According to HSE06 hybrid DFT, substitutional Ti on the Al site in tetragonal ordered Ga₀.₅Al₀.₅Sb (P4̄m2, tetragonal) (an ordered alloy, with the pure elements as reservoirs) (remark: a hybrid suits this metal reservoir poorly; not checked against measurements) has a formation energy with Fermi level in mid gap of 0.85 eV, a most stable charge with Fermi level in mid gap of 0.00 e, a formation energy with Fermi level at valence band top (charge 0) of 0.85 eV and a formation energy with Fermi level at valence band top (charge -1) of 1.59 eV.
According to r2SCAN with HSE06 band edges, substitutional Mo on the Zr site in orthorhombic lead zirconium oxide PbZrO₃ (Pbam, orthorhombic) (with the pure elements as reservoirs) (remark: not checked against measurements) has a formation energy with Fermi level in mid gap of 4.46 eV and a most stable charge with Fermi level in mid gap of 2 e.
At the rev-vdW-DF2 with HSE06 band edges level, interstitial Ag in Zn4SeS3 (P-43m) (an ordered alloy, with the pure elements as reservoirs) (remark: a lower state may be missing; not checked against measurements) shows a formation energy with Fermi level in mid gap of 2.02 eV and a most stable charge with Fermi level in mid gap of 1 e.
At the r2SCAN with HSE06 band edges level, substitutional vanadium on the Ge site in argutite (GeO₂) (with the pure elements as reservoirs) (remark: not checked against measurements) shows a formation energy with Fermi level in mid gap of -2.43 eV and a most stable charge with Fermi level in mid gap of 0.00 e.
According to rev-vdW-DF2 with HSE06 band edges, substitutional Rh on the C site in orthorhombic CN₄Si₂ (Aea2, orthorhombic) (with the pure elements as reservoirs) (remark: not converged with the cell's size; not checked against measurements) has a formation energy with Fermi level in mid gap of 5.36 eV and a most stable charge with Fermi level in mid gap of -1 e.
According to rev-vdW-DF2 with HSE06 band edges, substitutional F on the S site in triclinic ordered GeSe₀.₂₅S₀.₇₅ (P1̄, triclinic) (an ordered alloy, on the 2i site with 3 Ge neighbours at a mean 2.44 Å, with the pure elements as reservoirs) (remark: not checked against measurements) has a formation energy with Fermi level in mid gap of -1.42 eV and a most stable charge with Fermi level in mid gap of 1 e.
At the rev-vdW-DF2 with HSE06 band edges level, substitutional Ge on the La site in rhombohedral AlLaO₃ (with the pure elements as reservoirs) (remark: not checked against measurements) shows a formation energy with Fermi level in mid gap of 7.02 eV and a most stable charge with Fermi level in mid gap of -1 e.
At the rev-vdW-DF2 with HSE06 band edges level, substitutional Ti on the Zn site in cubic ordered Mg₀.₂₅Zn₀.₇₅Se (P4̄3m, cubic) (an ordered alloy, with the pure elements as reservoirs) (remark: not checked against measurements) shows a formation energy with Fermi level in mid gap of 0.03 eV and a most stable charge with Fermi level in mid gap of 1 e.